Computed values

According to PET-OMat-S (machine-learned potential), trigonal intermetallic Ta2NbCo9 (space group No. 164) (remark: without LO-TO splitting) has a top optical phonon of 258 cm⁻¹. At the MACE-MPA-0 (machine-learned potential) level, AgCu3O2 (space group Cmce) (remark: without LO-TO splitting) shows a top optical phonon of 592 cm⁻¹.